Calculated properties

amorphous Ga-Zn oxide (Ga:Zn = 1:2), O atom (neighbours Ga at 1.82 Å (which has 3 O), Zn at 1.96 Å (5 O), Zn at 2.04 Å (4 O); 3.03 Å from the defect) at an O vacancy (charge +1; the missing O was bonded to 1 Ga and 2 Zn; nearest metals Zn at 1.4 Å, Ga at 1.8 Å, Zn at 3.0 Å, Zn at 3.3 Å and Ga at 3.4 Å)
functional: LAK on r²SCAN geometries
remark: a learned potential made the glass; this form is never the stable one in HSE06
s contribution to the local spin moment in the PAW sphere: 0.004 electrons
p-orbital spin population in the atom's PAW sphere: 0.058 electrons

gaseous Zr(OH)⁺, triplet, cation of: hydroxozirconium
functional: ωB97X-D3(BJ)
Hirshfeld charge on Zr: 1.06 e
hydroxo ligand Hirshfeld charge q(OH): -0.06 e
unpaired spin population on zirconium from Hirshfeld analysis: 1.98
unpaired spin population on the hydroxyl ligand from Hirshfeld analysis: 0.02

amorphous In-Zn oxide (In:Zn = 1:3), O atom (bonded to 3 In and 1 Zn; to 3 In and 2 Zn without the defect; 2.66 Å from the defect) at an O vacancy holding one H (charge +1; as H on metal; the missing O was bonded to 3 In and 1 Zn; nearest metals Zn at 2.0 Å, In at 2.1 Å, In at 2.2 Å, In at 2.7 Å and Zn at 2.8 Å)
functional: LAK on r²SCAN geometries
remark: such values missed their lab check; a learned potential made the glass
¹⁷O C_Q: 5.24 MHz

diamond cubic Si in Fd-3m, interstitial Nb, in its lowest form at each charge
functional: DD-r²SCAN
V_rel (q = 0): 7.6 Å³
strain derivative of the formation energy in charge state 0 under tensile biaxial strain in the (001) plane: -59 meV/%
lowest slope of formation energy vs. tensile strain among defect orientations, uniaxial stress along [110], charge 0: -33 meV/%
strain derivative of the defect formation energy for uniaxial stress along [110] (tensile strain positive), charge state 0, maximum over defect orientations: -23 meV/%

hcp Sr in #194
functional: RPBE + Boltzmann transport with electron-phonon scattering
remark: the same calculation in r2SCAN missed its lab check on Hall coefficients for a constant mean free path; may not be converged
weak-field ordinary Hall coefficient at 295 K with the magnetic field along the a axis: 4.71 ×10⁻¹⁰ m³/C
ordinary Hall resistivity per unit field ρ_H/B at 295 K for weak B along c (negative for electron-like conduction): 9.67 ×10⁻¹⁰ m³/C
directional mean of the ordinary Hall coefficient for ω_cτ ≪ 1 at 295 K (R_H < 0 for electrons): 6.36 ×10⁻¹⁰ m³/C
phonon-limited Hall mobility at 295 K from direction-averaged transport coefficients: 51 cm²/(V s)

amorphous InGaZnO_x (In/Ga/Zn molar ratio 1/1/4), O atom (bonded to 1 In, 1 Ga and 2 Zn; 2.88 Å from the defect) at an O vacancy holding two H (charge +2; as one H on metal and a hydroxyl; the missing O was bonded to 1 Ga and 2 Zn; nearest metals Ga at 1.8 Å, Zn at 1.9 Å, Zn at 2.9 Å, Ga at 3.3 Å and Zn at 3.4 Å)
functional: r²SCAN
remark: not checked against measurements; a learned potential made the glass; without the cell's charged background, about 0.2 eV higher per unit of positive charge; with the core hole its sign may differ
initial-state contribution to the O 1s binding energy shift from the average over O atoms in the defect-free film: 0.45 eV
initial-state contribution to the O 1s binding energy shift, referenced to the same atom with no defect present: -0.03 eV

gaseous AlClBr, name: bromochloroaluminium
functional: B2GP-PLYP-D3(BJ)//ωB97X-D3(BJ)
adiabatic ionisation potential (AIP): 7.67 eV

gaseous TiF3(OMe2), name: (dimethyl ether)trifluorotitanium
functional: ωB97M-V//ωB97X-D3(BJ)
remark: not checked against measurements
adiabatic ionisation potential (AIP): 7.09 eV

2H-MoS2 in #194, Zn interstitial
functional: r²SCAN+rVV10
shortest Zn–S bond length, q = 0: 2.44 Å

Si dangling bond (backed by two O and one Ge) near the interface of SiO2 on Ge(001), 1.1 Å into the amorphous SiO2 from interface 2, total charge 0, reaction: Si• + HF → Si-F + H
functional: r²SCAN
remark: one path at one site in one model; the released atom ends up bonded, not free; not checked against measurements
initial-state energy relative to the isolated neutral dangling bond and gas-phase HF: -0.36 eV
E_TS − E(DB⁰) − E(HF, gas): -0.24 eV
reaction energy from isolated reactants to isolated products: -0.56 eV

gaseous Zr(NEt2), name: (diethylamido)zirconium
functional: B2GP-PLYP-D3(BJ)//ωB97X-D3(BJ)
remark: not checked against measurements; a ground state's spin is unsure; spin-contaminated; an electronic state is unsure
adiabatic electron affinity: 0.33 eV

reaction [In(NH3)(H2O)5]³⁺ ⇌ [In(NH3)(OH)(H2O)4]²⁺ + H⁺ in aqueous solution
functional: ωB97M-V/C-PCM//B3LYP-D4 with no outer waters and a literature proton hydration energy
remark: the same calculation in ωB97M-V/SMD missed its lab check
pK_a at 25 °C: -6.2

W2C in #162, Mo diffusing by the vacancy mechanism, W-site substitutional–vacancy pair, vacancy also on the W site
functional: optB86b-vdW on r²SCAN geometries
remark: not checked against measurements; activation energies built on it missed their lab check
migration barrier E_m (∥ [001]): 2.74 eV
upper bound on the migration barrier for three-dimensional diffusion: 3.04 eV
E_saddle,max (solute hops) − E_min (solute–vacancy pair): 2.50 eV

Al3Ni2 in #164, Ru substitutional on Al, Al site, Wyckoff position 2d
functional: RPBE
remark: not checked against measurements
formation energy relative to the most stable Ru site in the extreme Ni-rich limit, where a native defect has zero formation energy: 2.23 eV
formation energy relative to the most stable Ru site in the extreme Al-rich limit, where a native defect has zero formation energy: 3.07 eV
formation energy relative to the most stable Ru site, at the midpoint of the chemical potential range: 2.52 eV

gaseous SiF4(thf), name: tetrafluoro(tetrahydrofuran)silicon
functional: ωB97M-V//ωB97X-D3(BJ)
remark: not checked against measurements; the ion is at best metastable
anion vertical detachment energy (anion consists of loosely bound fragments): 2.55 eV

gaseous COBr2, name: carbonyl bromide
functional: ωB97M-V//ωB97X-D3(BJ)
remark: not checked against measurements; spin-contaminated
VDE (anion): 3.79 eV